A substitutional Zr impurity at the Al site (ZrAl) in AlAs (aluminum arsenide) was studied in DD-RSH-CAM (remark: this method missed its lab check on levels), where its emission linewidth at 300 K for hole capture by the 0 charge state equals 0.21 eV.

an extra Cs atom in amorphous InGaZnO4 (charge +1, mean over cells' lowest sites) was studied in r²SCAN (remark: this method missed its lab check; a learned potential made the glass), where its shortest interatomic distance from Cs equals 2.74 Å.